crystal, system, functional, remark, result
Sc-substituted m-phase HfO₂ (P21/c) with a Sc cation fraction of 6.25% and a compensating O-vacancy fraction of 1.56%, "coherent with the (111) plane of the polar phase at -1% biaxial strain, in its own most stable orientation, one SQS supercell (Hf₃₀Sc₂O₆₃)", r2SCAN+rVV10, not checked against measurements; the monoclinic phase is strongly distorted, "mean static permittivity (at fixed strain) 21.5; static permittivity normal to the film (at fixed strain, with its long axis at about 55° to the film's normal, its twofold axis at about 55° to the film's normal and the normal within its acute angle) 20.4; mean optical permittivity 4.54; lowest principal static permittivity (at fixed strain) 15.1; middle principal static permittivity (at fixed strain) 20.6; highest principal static permittivity (at fixed strain) 28.9"
P42/nmc Hf₀.₂₅Zr₀.₇₅O₂ containing 4.69% uncompensated V_O per O site, "fully relaxed, single Zr₂₄Hf₈O₆₁ SQS", r²SCAN, the same calculation in r2SCAN+rVV10 missed its lab check, mean static permittivity (at fixed strain) 63.7; lowest principal static permittivity (at fixed strain) 18.6; middle principal static permittivity (at fixed strain) 83.4; highest principal static permittivity (at fixed strain) 89.3
a (110) superlattice of rutile TiO2 and SiO2, "2 and 2 cation planes in turn, stress-free, space group Pmma, the ideal rutile cell's axes a ≤ b, single domain at 0 K and fixed strain", r2SCAN+rVV10 with PBEsol's Born charges and ε∞, this method missed its lab check; functionals disagree on whether it's polar; undoped rutile TiO2 comes out much too soft, mean static permittivity 158; static permittivity normal to the layers 23.4; static permittivity along a 35.4; static permittivity along b 35.4; static permittivity along c 404
monoclinic (P21/c) Hf0.5Zr0.5O2 with Ce on 12.5% of the cation sites, "stress-free, one quasi-random Hf14Zr14Ce4O64 cell", r2SCAN+rVV10, -, mean static permittivity (at fixed strain) 20.3; lowest principal static permittivity (at fixed strain) 17.1; middle principal static permittivity (at fixed strain) 20.9; highest principal static permittivity (at fixed strain) 22.8
o-ZrO₂ (Pca21) with Ge on 12.5% of cation sites in a clustered arrangement, "no applied stress or strain, modeled with a Zr₂₈Ge₄O₆₄ cell", r2SCAN+rVV10, -, mean static permittivity (at fixed strain) 27.1; static permittivity along the long axis a (at fixed strain) 20.2; static permittivity along b (at fixed strain) 27.6; static permittivity along the polar axis c (at fixed strain) 33.5
"P42/nmc tetragonal ZrO₂, Y on 6.25% of cation sites, compensating O vacancies on 1.56% of O sites", "coherent with the (001) plane of the polar phase at 0% biaxial strain, in its own most stable orientation, one SQS supercell (Zr₃₀Y₂O₆₃)", r²SCAN, the same calculation in r2SCAN+rVV10 missed its lab check, "mean static permittivity (at fixed strain) 52.5; static permittivity normal to the film (at fixed strain, with its fourfold axis in the film's plane) 70.3; lowest principal static permittivity (at fixed strain) 19.9; middle principal static permittivity (at fixed strain) 61.2; highest principal static permittivity (at fixed strain) 76.3"
"Sc,F-codoped monoclinic Hf₀.₅Zr₀.₅O₂ (P21/c) with Sc on 6.25% of cation sites and F on 3.12% of anion sites", "fully relaxed, single Hf₁₅Zr₁₅Sc₂O₆₂F₂ SQS", PBEsol, -, mean static permittivity (at fixed strain) 19.0; lowest principal static permittivity (at fixed strain) 15.8; middle principal static permittivity (at fixed strain) 19.8; highest principal static permittivity (at fixed strain) 21.3
"(Sr, F) co-doped rutile TiO₂ with 1 Sr replacing Ti and 2 F replacing O in 16 formula units", "lowest-energy arrangement identified, unstressed, P1, a ≤ b in the ideal rutile setting, single-domain constant-strain response at 0 K", PBEsol, "the same calculation in r2SCAN+rVV10 missed its lab check; the rutile cell can't hold a distortion that may lower it; the cell is polar, so this may be a frozen ferroelectric's response; undoped rutile TiO2 comes out much too soft", mean static permittivity 162; static permittivity along a 121; static permittivity along b 103; static permittivity along c 263